Simulation summary

HSE12s+SOC run on MgScIr4 [F-43m, No. 216], +1% uniaxial strain along [111], other dimensions held finished: near-Fermi-level density of states (DOS, window half-width ≈ 0.2 eV) = 0.706 states/eV per atom
r²SCAN run on HfTa3CN2 [Imm2, No. 44] finished: density = 14.68 g/cc, average nearest-neighbor distance = 2.175 Å, a-axis lattice constant = 4.447 Å, b lattice parameter = 4.464 Å, unit-cell parameter c = 8.679 Å, average first-shell bond length around the Ta site = 2.211 Å